BaCa$_{2}$PdSr (space group P4/mmm, #123) / DFT-r2SCAN / Im ε$_{inter}$ at ħω = 3 eV 3.9 / Im ε$_{inter}$ at ħω = 5 eV 2.2
CrMnSi2 (space group P21) / DFT-r2SCAN / saturation magnetization 0.73 T / spin polarization at E$_{F}$ -77 %
double perovskite AgCs$_{2}$F$_{6}$In (space group Fm$\bar{3}$m, #225) / DFT-r2SCAN / average partial charge on cesium by Bader partitioning 0.92 e / average partial charge on silver by Bader partitioning 0.81 e / average partial charge on indium by Bader partitioning 2.16 e / average partial charge on fluorine by Bader partitioning -0.80 e
C$_{14}$H$_{26}$Mo$_{2}$N$_{3}$NaO$_{17}$ (space group P1, #1) / r2SCAN+U+rVV10 / shortest O–H bond length 0.97 angstrom / shortest C–H bond length 1.09 angstrom / shortest C–O bond length 1.22 angstrom / shortest C–N bond length 1.47 angstrom / shortest Mo–O bond length 1.69 angstrom / shortest Na–O bond length 2.24 angstrom
PdCu3Al2 (space group Fddd) / DFT-r2SCAN / optical reflectivity R at 450 nm 51 % / optical reflectivity R at 550 nm 49 % / optical reflectivity R at 633 nm 68 % / optical reflectivity R at 650 nm 70 %
CoLaRuSi$_{2}$ (space group I$\bar{4}$m2, #119) / DFT-r2SCAN / Im ε$_{inter}$ at ħω = 0.5 eV 27 / Im ε$_{inter}$ at ħω = 0.75 eV 30 / Im ε$_{inter}$ at ħω = 1 eV 23 / Im ε$_{inter}$ at ħω = 1.25 eV 18 / Im ε$_{inter}$ at ħω = 1.5 eV 17 / Im ε$_{inter}$ at ħω = 2 eV 16
FKSe₂Zr (space group P2₁/m) / r2SCAN+rVV10 / average partial charge on potassium by Bader partitioning 0.85 e / average partial charge on zirconium by Bader partitioning 2.23 e / average partial charge on selenium by Bader partitioning -1.15 e / average partial charge on fluorine by Bader partitioning -0.78 e
RhSc$_{5}$Zn$_{4}$ (space group P4/mmm, #123) / DFT-r2SCAN / Im ε$_{inter}$ at ħω = 0.5 eV 14 / Im ε$_{inter}$ at ħω = 0.75 eV 8.7 / Im ε$_{inter}$ at ħω = 1 eV 8.2 / Im ε$_{inter}$ at ħω = 1.25 eV 15 / Im ε$_{inter}$ at ħω = 1.5 eV 19 / Im ε$_{inter}$ at ħω = 2 eV 14
LaN$_{2}$OV (space group P1, #1) / DFT-HSE06 / calculated bandgap 1.84 eV
PtTa$_{2}$Te$_{6}$ (space group C2/m, #12) / r2SCAN+rVV10 / C$_{abs}$/V of a small sphere in water (400–700 nm) 13 μm²/μm³ / C$_{abs}$/V of a small sphere in water (700–1350 nm) 8.0 μm²/μm³
C$_{15}$H$_{11}$IO$_{4}$ (space group P$\bar{1}$, #2) / r2SCAN+rVV10 / m$_{e}$* at 8° from [1$\bar{1}$0] 7.8 m_e / m$_{e}$* at 10° from [11$\bar{1}$] 12 m_e / m$_{e}$* at 8° from [111] 21 m_e
AgF$_{3}$Mg (space group R$\bar{3}$, #148) / DFT-r2SCAN / principal EFG component V$_{zz}$ at the Ag site -2.03 ×10²¹ V/m² / EFG asymmetry parameter η at the Ag site 0.00 / principal EFG component V$_{zz}$ at the Mg site 0.24 ×10²¹ V/m² / EFG asymmetry parameter η at the Mg site 0.00 / absolute value of eQV_zz/h at the magnesium nucleus 1.14 MHz / max. NQR freq. (Mg) 0.341 MHz
C15 Laves phase BaPt$_{2}$ / DFT-r2SCAN / average partial charge on barium by Bader partitioning 1.25 e / average partial charge on platinum by Bader partitioning -0.62 e
O$_{7}$Sm$_{3}$Ta (space group C222$_{1}$, #20) / DFT-r2SCAN / ⟨V$_{Bader}$⟩(Sm) 15.4 Å^3 / ⟨V$_{Bader}$⟩(Ta) 9.1 Å^3 / ⟨V$_{Bader}$⟩(O) 14.3 Å^3
Ag$_{2}$CuMnO$_{4}$ (space group P2/m, #10) / r2SCAN+U / C$_{44}$ 12.0 GPa / C$_{55}$ 16.3 GPa / C$_{66}$ 44.6 GPa / C$_{15}$ 0.3 GPa / C$_{25}$ -11.3 GPa / C$_{35}$ -47.7 GPa
Sn2Se2S (space group Immm) / r2SCAN+rVV10 / ρλ along the worst axis 34.6 ×10⁻¹⁶ Ω m²
Ag$_{2}$Cr$_{2}$S$_{6}$V (space group C2/m, #12) / DFT-r2SCAN / V/N 20.1 Å³/atom
NiPdIrO6 (space group P-31c) / r2SCAN+U / absolute value of eQV_zz/h at the oxygen nucleus 6.28 MHz / max. NQR freq. (O) 1.83 MHz
CdPb$_{5}$Te$_{6}$ (space group C2/m, #12) / r2SCAN+rVV10 / mean energy of the filled tellurium 5s states measured from the valence band edge -10.74 eV / Te 5p PDOS per atom integrated over occupied states 4.5 / mean energy of the filled tellurium 5p states measured from the valence band edge -2.12 eV
La$_{4}$Sc (space group R$\bar{3}$m, #166) / DFT-r2SCAN / magnetic moment 0.00 Bohr magnetons per atom
AgAuPd$_{6}$ (space group P4/mmm, #123) / DFT-r2SCAN / saturation magnetization 0.090 T / spin polarization at E$_{F}$ -15 %
AsS$_{4}$SrTl (space group P2$_{1}$/m, #11) / r2SCAN+rVV10 shifted to the HSE06 gap / calculated onset–gap separation (E$_{onset}$ − E$_{gap}$) 0.56 eV / absorption threshold for vertical transitions at α = 10 μm⁻¹ 3.53 eV / α$_{direct}$ at λ = 589 nm 0.00 per μm / ideal solar cell efficiency for a 0.5 μm thick absorber with direct absorption only 3.5 %
TlHgMn2Cl8 (space group P-1) / DFT-HSE06 / calculated direct gap E$_{g}$^dir 0.53 eV / calculated fundamental gap including spin–orbit effects 0.47 eV
CsF$_{6}$ScZn (space group Imma, #74) / DFT-r2SCAN / effective mass of electrons 4.00 m_e